Q: What does GGA-PBEsol give for MgMn4O8 (R-3m)?
A: The net spin moment is 0.77 Bohr magnetons per atom.